Calculated properties

Crystal & Case & Theory & Remark & Result \\
\hline
β polymorph of Ga2O3 (C2/m) with 9.5×10²⁰ hafnium atoms per cm³ in place of 2.5% of its gallium atoms & dopants: neutral and periodic, site neighbors: 6 O, lattice: undoped r2SCAN, SOC: off & r2SCAN meta-GGA & not checked against measurements & root-mean-square matrix element for electron scattering by dopants, multiplied by the cell volume, at wavevector transfer 0.67 Å⁻¹ and 1.19 eV from the band edge 16 eV Å³ \\
As-substituted 4H-SiC (P63mc, 2.78% of Si atoms replaced, dopant density 1.3×10²¹ cm⁻³) & neutral dopant in a periodic supercell, quasi-cubic site with 4 C neighbors, undoped r2SCAN lattice parameters, 3m site symmetry, without SOC & LAK on r2SCAN geometries & not checked against measurements; another form is close in energy, and other methods may prefer it & root-mean-square matrix element for electron scattering by dopants, multiplied by the cell volume, at wavevector transfer 0.79 Å⁻¹ and 0.40 eV from the band edge 22 eV Å³ \\
SnO2:Mo (P42/mnm, 3.12% of Sn sites, [Mo] = 8.6×10²⁰ cm⁻³) & periodically doped with neutral impurities, r2SCAN cell parameters from before doping, excluding SOC & TASK on r2SCAN geometries & not checked against measurements & root-mean-square matrix element for electron scattering by dopants, multiplied by the cell volume, at wavevector transfer 0.66 Å⁻¹ and 1.28 eV from the band edge 81 eV Å³ \\
InGaZnO4 (R3m) containing 3.1×10²¹ cm⁻³ of Y_In defects (25% of In sites) & crystalline, Ga and Zn in distinct layers, ordered neutral dopants, lattice constants fixed at pristine r2SCAN values, SOC neglected & LAK on r2SCAN geometries & not checked against measurements & root-mean-square matrix element for electron scattering by dopants, multiplied by the cell volume, at wavevector transfer 1.12 Å⁻¹ and 2.69 eV from the band edge 14 eV Å³ \\
InGaZnO4 (R3m) with B on 25% of the In sites (3.1×10²¹ cm⁻³) & crystal with Ga and Zn in separate layers, periodic array of neutral dopants, at the undoped r2SCAN lattice, site symmetry m, no spin-orbit coupling & HSE06 on r2SCAN geometries & not checked against measurements; the host is distorted throughout the cell & root-mean-square matrix element for electron scattering by dopants, multiplied by the cell volume, at wavevector transfer 1.12 Å⁻¹ and 2.69 eV from the band edge 28 eV Å³ \\
SnO2:Cl (P42/mnm, 1.04% of O sites, [Cl] = 5.7×10²⁰ cm⁻³) & non-SOC calculation, ordered array of charge-neutral dopants, local symmetry C_2v, undoped lattice constants from r2SCAN & r2SCAN meta-GGA & not checked against measurements; another form is close in energy, and other methods may prefer it & root-mean-square matrix element for electron scattering by dopants, multiplied by the cell volume, at wavevector transfer 0.57 Å⁻¹ and 1.07 eV from the band edge 59 eV Å³ \\
P6₃mc phase of ZnO with 2.08% of its zinc atoms replaced by niobium (8.8×10²⁰ cm⁻³) & periodic array of neutral dopants, at the undoped r2SCAN lattice, site symmetry m, no spin-orbit coupling & TASK on r2SCAN geometries & not checked against measurements; another form is close in energy, and other methods may prefer it; dopant states pin the Fermi level, so the carrier count is an estimate & root-mean-square matrix element for electron scattering by dopants, multiplied by the cell volume, at wavevector transfer 0.60 Å⁻¹ and 1.05 eV from the band edge 39 eV Å³ \\
3C-SiC:Ge (F-43m, [Ge] = 1.8×10²¹ cm⁻³, 3.7% of C sites) & periodically doped with neutral impurities, r2SCAN cell parameters from before doping, excluding SOC & r2SCAN meta-GGA & not checked against measurements & root-mean-square matrix element for electron scattering by dopants, multiplied by the cell volume, at wavevector transfer 0.96 Å⁻¹ and 0.89 eV from the band edge 57 eV Å³ \\
InGaZnO4 (R3m) containing 3.1×10²¹ cm⁻³ of Se_O defects (6.25% of O sites) & crystal with Ga and Zn in separate layers, periodic array of neutral dopants, site beside 1 Ga and 3 Zn, at the undoped r2SCAN lattice, site symmetry 3m, no spin-orbit coupling & TASK on r2SCAN geometries & not checked against measurements; another form is close in energy, and other methods may prefer it & root-mean-square matrix element for electron scattering by dopants, multiplied by the cell volume, at wavevector transfer 1.12 Å⁻¹ and 2.69 eV from the band edge 69 eV Å³ \\
3C-SiC (F-43m) with Bi on 3.12% of the C sites (1.5×10²¹ cm⁻³) & periodic array of neutral dopants, at the undoped r2SCAN lattice, no spin-orbit coupling & TASK on r2SCAN geometries & not checked against measurements & root-mean-square matrix element for electron scattering by dopants, multiplied by the cell volume, at wavevector transfer 1.44 Å⁻¹ and 0.00 eV from the band edge 200 eV Å³ \\
SnO2:Ge (P42/mnm, 2.08% of Sn sites, [Ge] = 5.7×10²⁰ cm⁻³) & periodically doped with neutral impurities, r2SCAN cell parameters from before doping, excluding SOC & r2SCAN meta-GGA & not checked against measurements & root-mean-square matrix element for electron scattering by dopants, multiplied by the cell volume, at wavevector transfer 0.57 Å⁻¹ and 1.07 eV from the band edge 6 eV Å³ \\
InGaZnO4 (R3m) with [Y_Ga] = 7.7×10²⁰ cm⁻³ (6.25% of all Ga sites) & crystalline, Ga and Zn in distinct layers, ordered neutral dopants, lattice constants fixed at pristine r2SCAN values, SOC neglected & LAK on r2SCAN geometries & not checked against measurements & root-mean-square matrix element for electron scattering by dopants, multiplied by the cell volume, at wavevector transfer 0.60 Å⁻¹ and 1.09 eV from the band edge 45 eV Å³ \\
3C-SiC (F-43m) with P on 3.7% of the C sites (1.8×10²¹ cm⁻³) & periodic array of neutral dopants, at the undoped r2SCAN lattice, no spin-orbit coupling & TASK on r2SCAN geometries & not checked against measurements & root-mean-square matrix element for electron scattering by dopants, multiplied by the cell volume, at wavevector transfer 0.96 Å⁻¹ and 0.89 eV from the band edge 47 eV Å³ \\
ZnO (P63mc) with Si on 1.39% of the Zn sites (5.9×10²⁰ cm⁻³) & periodic array of neutral dopants, at the undoped r2SCAN lattice, no spin-orbit coupling & r2SCAN meta-GGA & not checked against measurements & root-mean-square matrix element for electron scattering by dopants, multiplied by the cell volume, at wavevector transfer 0.40 Å⁻¹ and 0.54 eV from the band edge 95 eV Å³ \\